Simulation summary

When a neutral Al vacancy in RuCoAl2 (Fm-3m) (32-atom cell, from the pure elements) is calculated with rev-vdW-DF2 (remark: doubtful: it includes the strain energy of another functional's geometry), the formation energy is 4.16 eV.